wurtzite AlN with 16.7% Ga and 16.7% Lu on the cation sublattice, no applied stress, one SQS realization with cell contents Al32Ga8Lu8N48 / LDA (remark: the same calculation in r2SCAN+rVV10 missed its lab check) / optical permittivity perpendicular to c: 5.18 / optical permittivity along c: 5.35
wurtzite AlN with 16.7% Be and 16.7% Si on the cation sublattice, no applied stress, one SQS realization with cell contents Al32Be8Si8N48 / r2SCAN (remark: the same calculation in r2SCAN+rVV10 missed its lab check) / optical permittivity perpendicular to c: 4.26 / optical permittivity along c: 4.44
In-doped wurtzite Al0.67Sc0.33N with In on 2.08% of cation sites, no applied stress, one SQS realization with cell contents Al31Sc16InN48 / r2SCAN (remark: the same calculation in r2SCAN+rVV10 missed its lab check) / optical permittivity perpendicular to c: 4.99 / optical permittivity along c: 5.24
wurtzite AlN with 16.7% Mg and 8.33% Ta on the cation sublattice, (0001) film, +2% epitaxial strain, one Al36Mg8Ta4N48 SQS supercell / r²SCAN+rVV10 (remark: this method missed its lab check) / optical permittivity perpendicular to c: 4.61 / optical permittivity along c: 4.86
Gd-doped wurtzite AlN with Gd on 25% of cation sites, no applied stress, one SQS realization with cell contents Al36Gd12N48 / r²SCAN+rVV10 (remark: this method missed its lab check) / optical permittivity perpendicular to c: 5.16 / optical permittivity along c: 5.22
wz-Al0.75Sc0.25N alloyed with As at an anion fraction of 2.08%, no applied stress, one SQS realization with cell contents Al36Sc12N47As / HSE06 (remark: the same calculation in r2SCAN+rVV10 missed its lab check) / optical permittivity perpendicular to c: 4.71 / optical permittivity along c: 4.96
wurtzite-type GaN containing Hf at 6.25% of cation sites and charge-balancing cation vacancies at 2.08% of cation sites, no applied stress, one SQS realization with cell contents Ga44Hf3N48 / PBEsol (remark: the same calculation in r2SCAN+rVV10 missed its lab check) / optical permittivity perpendicular to c: 5.99 / optical permittivity along c: 6.18
wurtzite GaN with Gd on 41.7% of the cation sites, stress-free, one quasi-random Ga28Gd20N48 cell / HSE06 (remark: the same calculation in r2SCAN+rVV10 missed its lab check) / optical permittivity perpendicular to c: 5.89 / optical permittivity along c: 5.91
wurtzite GaN with 37.5% Mg and 12.5% W on the cation sublattice, no applied stress, one SQS realization with cell contents Ga24Mg18W6N48 / HSE06 (remark: the same calculation in r2SCAN+rVV10 missed its lab check) / optical permittivity perpendicular to c: 5.36 / optical permittivity along c: 5.67
wurtzite GaN with Y on 8.33% of the cation sites, (0001) film at +3% biaxial strain, one quasi-random Ga44Y4N48 cell / LDA (remark: the same calculation in r2SCAN+rVV10 missed its lab check) / optical permittivity perpendicular to c: 6.18 / optical permittivity along c: 6.14
wz-ZnO alloyed with S at an anion fraction of 2.08%, unstrained Zn48O47S supercell / r²SCAN+rVV10 (remark: this method missed its lab check) / optical permittivity perpendicular to c: 4.43 / optical permittivity along c: 4.50
Sc-doped wurtzite AlN with Sc on 16.7% of cation sites, (0001) film, 0% epitaxial strain, one Al40Sc8N48 SQS supercell / r2SCAN (remark: the same calculation in r2SCAN+rVV10 missed its lab check) / optical permittivity perpendicular to c: 4.58 / optical permittivity along c: 4.79
Gd-doped wurtzite AlN with Gd on 16.7% of cation sites, no applied stress, one SQS realization with cell contents Al40Gd8N48 / LDA (remark: the same calculation in r2SCAN+rVV10 missed its lab check) / optical permittivity perpendicular to c: 5.21 / optical permittivity along c: 5.35
wurtzite GaN with 6.25% Mg and 2.08% W on the cation sublattice, no applied stress, one SQS realization with cell contents Ga44Mg3WN48 / PBEsol (remark: the same calculation in r2SCAN+rVV10 missed its lab check) / optical permittivity perpendicular to c: 5.97 / optical permittivity along c: 6.23
w-Al0.67Sc0.33N with Be at 12.5% of the metal sites and charge-balancing vacancies at 4.17% of the N sites, no applied stress, one SQS realization with cell contents Al26Sc16Be6N46 / HSE06 (remark: the same calculation in r2SCAN+rVV10 missed its lab check) / optical permittivity perpendicular to c: 4.78 / optical permittivity along c: 5.04
Lu-doped wurtzite AlN with Lu on 33.3% of cation sites, (0001) film, 0% epitaxial strain, one Al32Lu16N48 SQS supercell / r²SCAN+rVV10 (remark: this method missed its lab check) / optical permittivity perpendicular to c: 5.02 / optical permittivity along c: 5.19
wurtzite Al0.67Sc0.33N with 4.17% Mg and 4.17% Hf on the cation sublattice, no applied stress, one SQS realization with cell contents Al28Sc16Hf2Mg2N48 / r2SCAN (remark: the same calculation in r2SCAN+rVV10 missed its lab check) / optical permittivity perpendicular to c: 5.06 / optical permittivity along c: 5.33
wurtzite AlN with 16.7% Mg and 16.7% Zr on the cation sublattice, (0001) film, +2% epitaxial strain, one Al32Mg8Zr8N48 SQS supercell / LDA (remark: the same calculation in r2SCAN+rVV10 missed its lab check) / optical permittivity perpendicular to c: 5.36 / optical permittivity along c: 5.66
wurtzite-type Al0.75Sc0.25N containing Zr at 12.5% of cation sites and charge-balancing cation vacancies at 4.17% of cation sites, no applied stress, one SQS realization with cell contents Al28Sc12Zr6N48 / r2SCAN (remark: the same calculation in r2SCAN+rVV10 missed its lab check) / optical permittivity perpendicular to c: 5.27 / optical permittivity along c: 5.52
wurtzite AlN with Y on 33.3% of the cation sites, (0001) film at +1% biaxial strain, one quasi-random Al32Y16N48 cell / LDA (remark: the same calculation in r2SCAN+rVV10 missed its lab check) / optical permittivity perpendicular to c: 5.63 / optical permittivity along c: 5.72
wurtzite-type AlN containing Si at 6.25% of cation sites and charge-balancing cation vacancies at 2.08% of cation sites, (0001) film, -3% epitaxial strain, one Al44Si3N48 SQS supercell / r²SCAN+rVV10 (remark: this method missed its lab check) / optical permittivity perpendicular to c: 4.14 / optical permittivity along c: 4.41
B-doped wurtzite Al0.75Sc0.25N with B on 4.17% of cation sites, no applied stress, one SQS realization with cell contents Al34Sc12B2N48 / PBEsol (remark: the same calculation in r2SCAN+rVV10 missed its lab check) / optical permittivity perpendicular to c: 5.28 / optical permittivity along c: 5.57
wurtzite Al0.67Sc0.33N with 8.33% Mg and 8.33% Hf on the cation sublattice, no applied stress, one SQS realization with cell contents Al24Sc16Hf4Mg4N48 / HSE06 (remark: the same calculation in r2SCAN+rVV10 missed its lab check) / optical permittivity perpendicular to c: 4.93 / optical permittivity along c: 5.24
B-doped wurtzite Ga0.75Sc0.25N with B on 4.17% of cation sites, no applied stress, one SQS realization with cell contents Ga34Sc12B2N48 / r2SCAN (remark: the same calculation in r2SCAN+rVV10 missed its lab check) / optical permittivity perpendicular to c: 5.71 / optical permittivity along c: 5.89
wurtzite ZnO with 25% Li and 25% Al on the cation sublattice, no applied stress, one SQS realization with cell contents Zn24Li12Al12O48 / LDA (remark: the same calculation in r2SCAN+rVV10 missed its lab check) / optical permittivity perpendicular to c: 3.76 / optical permittivity along c: 3.84
La-doped wurtzite AlN with La on 33.3% of cation sites, (0001) film, -3% epitaxial strain, one Al32La16N48 SQS supercell / r²SCAN+rVV10 (remark: this method missed its lab check) / optical permittivity perpendicular to c: 6.06 / optical permittivity along c: 6.16
La-doped wurtzite Al0.67Sc0.33N with La on 8.33% of cation sites, (0001) film, -1% epitaxial strain, one Al28Sc16La4N48 SQS supercell / r2SCAN (remark: the same calculation in r2SCAN+rVV10 missed its lab check) / optical permittivity perpendicular to c: 5.43 / optical permittivity along c: 5.54
B-doped wurtzite AlN with B on 4.17% of cation sites, (0001) film, +3% epitaxial strain, one Al46B2N48 SQS supercell / PBEsol (remark: the same calculation in r2SCAN+rVV10 missed its lab check) / optical permittivity perpendicular to c: 4.69 / optical permittivity along c: 4.86
Ca-doped wurtzite ZnO with Ca on 25% of cation sites, (0001) film, +1% epitaxial strain, one Zn36Ca12O48 SQS supercell / PBEsol (remark: the same calculation in r2SCAN+rVV10 missed its lab check) / optical permittivity perpendicular to c: 4.40 / optical permittivity along c: 4.43
La-doped wurtzite Al0.75Sc0.25N with La on 8.33% of cation sites, (0001) film, -2% epitaxial strain, one Al32Sc12La4N48 SQS supercell / LDA (remark: the same calculation in r2SCAN+rVV10 missed its lab check) / optical permittivity perpendicular to c: 5.75 / optical permittivity along c: 5.90
w-AlN with Be at 18.8% of the metal sites and charge-balancing vacancies at 6.25% of the N sites, no applied stress, one SQS realization with cell contents Al39Be9N45 / r²SCAN+rVV10 (remark: this method missed its lab check) / optical permittivity perpendicular to c: 4.17 / optical permittivity along c: 4.37
B4-type AlN with 25% of its cation sites occupied by La, columnar dopant ordering along the c axis, unstrained Al36La12N48 supercell / PBEsol (remark: the same calculation in r2SCAN+rVV10 missed its lab check) / optical permittivity perpendicular to c: 6.23 / optical permittivity along c: 5.97